compound	space group	theory	bulk modulus [GPa]
Mg₂SnCa₂Se₅	I4mm	MACE-MPA-0 (machine-learned potential)	49
Ag3BrI2	Imm2	PET-OMAD-S (machine-learned potential)	32
PbCuLa₃S₇	P6₃	GGA-PBEsol	60
IrGe	Pnma	GGA-PBEsol	192